hybrid DFT (HSE06) run on FeMnO3 in P21/m, at 8 GPa finished: magnetic moment per atom = 1.40 μB per atom
DFT (r2SCAN) run on Co3GeSi in Cmcm, spin-polarized, FM (remark: doubtful) finished: average volume per atom = 11.8 Å³ per atom
DFT (LDA) run on C10H6As4Te4 in Fmmm (remark: doubtful: it includes the strain energy of another functional's geometry) finished: formation energy per atom = 0.49 eV/atom
r2SCAN+D3(BJ) run on C7H8O2Te in P-1, under 1 GPa (remark: doubtful) finished: reciprocal of the direction-averaged inverse hole effective mass = 1.633 m₀